Task: estimate the rev-vdW-DF2 result for Cl(ads) on Ru(0001).
Answer: minimum bond length from adsorbed-species chlorine to surface ruthenium 2.47 Å